Simulation summary

- MgAl2GeN4 (I-42m): r2SCAN meta-GGA magnitude of the Al quadrupole coupling constant 2.87 MHz, highest zero-field quadrupole resonance frequency of the Al nuclei 0.861 MHz, germanium electric field gradient (Vzz) -3.10 ×10²¹ V/m², asymmetry parameter η of the Ge EFG tensor 0.00, magnitude of the Ge quadrupole coupling constant 14.7 MHz, highest zero-field quadrupole resonance frequency of the Ge nuclei 2.45 MHz
- Pu2O(PO4)2 (Cmce): r2SCAN shifted to the HSE06 gap refractive index at 589 nm for light polarized along a 1.73, index of refraction along b at a wavelength of 589 nm 2.08, index of refraction along c at a wavelength of 589 nm 1.86
- Na2AuSb (Cmcm): r2SCAN+rVV10 magnitude of the Sb quadrupole coupling constant 185 MHz, highest zero-field quadrupole resonance frequency of the Sb nuclei 54.6 MHz
- Ag2Cr3SbS8 (R-3m): r2SCAN meta-GGA silver electric field gradient (Vzz) -3.16 ×10²¹ V/m², asymmetry parameter η of the Ag EFG tensor 0.00, chromium electric field gradient (Vzz) -2.64 ×10²¹ V/m², asymmetry parameter η of the Cr EFG tensor 0.08, magnitude of the Cr quadrupole coupling constant 9.59 MHz, highest zero-field quadrupole resonance frequency of the Cr nuclei 4.80 MHz
- AgIr2F11 (I4/mcm): r2SCAN meta-GGA silver 4d occupation number per atom 9.9, centroid of the occupied Ag 4d PDOS (E_VBM = 0) -0.88 eV, iridium 5d occupation number per atom 6.1, centroid of the occupied Ir 5d PDOS (E_VBM = 0) -4.64 eV, fluorine 2p occupation number per atom 5.5, centroid of the occupied F 2p PDOS (E_VBM = 0) -4.39 eV
- Hf3Zr3IrSb2 (P-62m): r2SCAN meta-GGA hafnium electric field gradient (Vzz) -12.0 ×10²¹ V/m², asymmetry parameter η of the Hf EFG tensor 0.76, magnitude of the Hf quadrupole coupling constant 975 MHz, highest zero-field quadrupole resonance frequency of the Hf nuclei 196 MHz, zirconium electric field gradient (Vzz) 6.02 ×10²¹ V/m², asymmetry parameter η of the Zr EFG tensor 0.71
- Sc2NiCuGa4 (Amm2): r2SCAN meta-GGA nickel electric field gradient (Vzz) 3.35 ×10²¹ V/m², asymmetry parameter η of the Ni EFG tensor 0.80, magnitude of the Ni quadrupole coupling constant 13.1 MHz, highest zero-field quadrupole resonance frequency of the Ni nuclei 7.24 MHz, copper electric field gradient (Vzz) 2.55 ×10²¹ V/m², asymmetry parameter η of the Cu EFG tensor 0.10
- Fr2AgAsI6 (Fm-3m): r2SCAN shifted to the HSE06 gap+SOC n(0) 2.85, electronic contribution to the dielectric constant 8.13, index of refraction n for 589 nm light 3.79, threshold energy for direct absorption of 1 per micrometer 1.49 eV, calculated absorption onset energy minus bandgap 0.78 eV, threshold energy for direct absorption of 10 per micrometer 1.81 eV